Simulation summary

- Y6Rh2Ag (Immm): r2SCAN yttrium 4d occupation number per atom 2.0, occupied Y 4d band centre relative to EF -1.58 eV, rhodium 4d occupation number per atom 8.4, occupied Rh 4d band centre relative to EF -2.66 eV, silver 4d occupation number per atom 9.7, occupied Ag 4d band centre relative to EF -4.93 eV
- trigonal CsKAu2Te2 (P-3m1, no. 164): r2SCAN+rVV10 tellurium 5s occupation number per atom 1.8, occupied Te 5s band centre relative to EF -11.82 eV, tellurium 5p occupation number per atom 4.8, occupied Te 5p band centre relative to EF -3.11 eV
- cubic Ni3Ga4 (Ia-3d, no. 230): r2SCAN nickel 3d occupation number per atom 8.9, occupied Ni 3d band centre relative to EF -2.36 eV, gallium 4s occupation number per atom 1.1, occupied Ga 4s band centre relative to EF -7.57 eV, gallium 4p occupation number per atom 2.3, occupied Ga 4p band centre relative to EF -4.53 eV
- triclinic La5Ga4SnSb10 (P1, no. 1): r2SCAN+rVV10 lanthanum 5d occupation number per atom 2.1, occupied La 5d band centre relative to EF -2.58 eV, lanthanum 4f occupation number per atom 0.2, occupied La 4f band centre relative to EF -1.57 eV, gallium 4s occupation number per atom 1.2, occupied Ga 4s band centre relative to EF -6.32 eV
- CaLa2Pt2 (P4/mbm): r2SCAN lanthanum 5d occupation number per atom 2.2, occupied La 5d band centre relative to EF -2.40 eV, lanthanum 4f occupation number per atom 0.2, occupied La 4f band centre relative to EF -2.34 eV, platinum 5d occupation number per atom 9.1, occupied Pt 5d band centre relative to EF -3.34 eV
- tetragonal Sc2TiRh5Si2 (P4/mbm, no. 127): r2SCAN scandium 3d occupation number per atom 1.8, occupied Sc 3d band centre relative to EF -2.71 eV, titanium 3d occupation number per atom 2.7, occupied Ti 3d band centre relative to EF -2.42 eV, rhodium 4d occupation number per atom 8.4, occupied Rh 4d band centre relative to EF -3.25 eV
- orthorhombic ordered ZnGa2.25Al2.75 (Cmmm, no. 65): r2SCAN aluminum 3p occupation number per atom 2.0, occupied Al 3p band centre relative to EF -4.62 eV
- Tl3Ce2BiS6 (C2/m): r2SCAN+rVV10 bismuth 6s occupation number per atom 1.9, band center ε_6s − E_VBM of occupied Bi states -11.14 eV, bismuth 6p occupation number per atom 2.1, sulfur 3p occupation number per atom 4.6, band center ε_3p − E_VBM of occupied S states -3.22 eV
- trigonal Cu2MnSbO4 (P-3m1, no. 164): r2SCAN+U copper 3d occupation number per atom 9.5, occupied Cu 3d band centre relative to EF -1.89 eV, manganese 3d occupation number per atom 5.0, occupied Mn 3d band centre relative to EF -3.89 eV, antimony 5s occupation number per atom 1.8, occupied Sb 5s band centre relative to EF -7.57 eV
- orthorhombic TlCuZrTeS2 (Cmcm, no. 63): r2SCAN+rVV10 thallium 6s occupation number per atom 1.9, occupied Tl 6s band centre relative to EF -5.68 eV, thallium 6p occupation number per atom 0.9, copper 3d occupation number per atom 9.7, occupied Cu 3d band centre relative to EF -3.31 eV, zirconium 4d occupation number per atom 2.7
- Ba2Pd7In12 (P-6): r2SCAN barium 5p occupation number per atom 5.9, occupied Ba 5p band centre relative to EF -13.64 eV, palladium 4d occupation number per atom 9.4, occupied Pd 4d band centre relative to EF -3.18 eV, indium 5s occupation number per atom 1.1, occupied In 5s band centre relative to EF -5.64 eV
- cubic ScTiRuIr (F-43m, no. 216): r2SCAN iridium 5d occupation number per atom 8.0, occupied Ir 5d band centre relative to EF -3.70 eV
- monoclinic LaEuBr4 (C2/c, no. 15): r2SCAN+rVV10 europium 4f occupation number per atom 7.0, occupied Eu 4f band centre relative to EF -1.48 eV, bromine 4p occupation number per atom 5.3, occupied Br 4p band centre relative to EF -5.99 eV
- tetragonal Sr2PtAgN (P4/mmm, no. 123): r2SCAN platinum 5d occupation number per atom 8.6, occupied Pt 5d band centre relative to EF -4.08 eV, silver 4d occupation number per atom 9.9, occupied Ag 4d band centre relative to EF -5.14 eV, nitrogen 2p occupation number per atom 4.4, occupied N 2p band centre relative to EF -4.70 eV
- Ba3AuIn3 (C2/m): r2SCAN barium 5p occupation number per atom 6.0, occupied Ba 5p band centre relative to EF -14.12 eV, gold 5d occupation number per atom 9.7, occupied Au 5d band centre relative to EF -4.56 eV, indium 5s occupation number per atom 1.5, occupied In 5s band centre relative to EF -5.01 eV
- tetragonal Ce2PuO4Te (P4/mmm, no. 123): r2SCAN+U cerium 5d occupation number per atom 1.4, occupied Ce 5d band centre relative to EF -4.28 eV, cerium 4f occupation number per atom 1.1, occupied Ce 4f band centre relative to EF -0.75 eV, plutonium 6d occupation number per atom 1.3, occupied Pu 6d band centre relative to EF -5.03 eV
- monoclinic KCuPuBr5 (C2/c, no. 15): r2SCAN+U potassium 3p occupation number per atom 6.0, band center ε_3p − E_VBM of occupied K states -13.76 eV, copper 3d occupation number per atom 9.9, band center ε_3d − E_VBM of occupied Cu states -0.48 eV, plutonium 6d occupation number per atom 1.8, plutonium 5f occupation number per atom 5.3
- orthorhombic Sc2TiPt3 (Immm, no. 71): r2SCAN scandium 3d occupation number per atom 1.8, occupied Sc 3d band centre relative to EF -2.44 eV, titanium 3d occupation number per atom 2.8, occupied Ti 3d band centre relative to EF -2.86 eV, platinum 5d occupation number per atom 9.0, occupied Pt 5d band centre relative to EF -3.86 eV
- RbLi2Mg2F7 (I4/mmm): r2SCAN rubidium 4p occupation number per atom 6.0, band center ε_4p − E_VBM of occupied Rb states -6.63 eV, fluorine 2p occupation number per atom 5.8, band center ε_2p − E_VBM of occupied F states -1.43 eV
- orthorhombic MnNiSi: r2SCAN manganese 3d occupation number per atom 5.8, occupied Mn 3d band centre relative to EF -2.73 eV, nickel 3d occupation number per atom 8.9, occupied Ni 3d band centre relative to EF -2.69 eV, silicon 3p occupation number per atom 3.3, occupied Si 3p band centre relative to EF -4.36 eV
- triclinic RbBrCl3 (P1, no. 1): r2SCAN+rVV10 rubidium 4p occupation number per atom 6.0, band center ε_4p − E_VBM of occupied Rb states -9.01 eV, bromine 4p occupation number per atom 4.9, band center ε_4p − E_VBM of occupied Br states -2.11 eV, chlorine 3p occupation number per atom 5.3, band center ε_3p − E_VBM of occupied Cl states -1.86 eV
- hexagonal La2NiPtP2 (P-6m2, no. 187): r2SCAN platinum 5d occupation number per atom 8.9, occupied Pt 5d band centre relative to EF -4.02 eV, phosphorus 3p occupation number per atom 3.8, occupied P 3p band centre relative to EF -3.64 eV
- triclinic In6Sn8S19 (P1, no. 1): r2SCAN indium 5s occupation number per atom 0.9, band center ε_5s − E_VBM of occupied In states -6.61 eV, indium 5p occupation number per atom 1.5, tin 5s occupation number per atom 1.7, band center ε_5s − E_VBM of occupied Sn states -5.94 eV, tin 5p occupation number per atom 1.7
- monoclinic Cs4AgAuI2 (P2/m, no. 10): r2SCAN+rVV10 iodine 5p occupation number per atom 5.7, band center ε_5p − E_VBM of occupied I states -2.15 eV